vdW-DF-cx run on tetragonal zirconium dioxide, niobium substitutional on zirconium, substituted fraction x = 1/8 finished: total magnetic moment per cell = 1 μB, highest spin magnetic moment among all atomic sites = 0.720 μB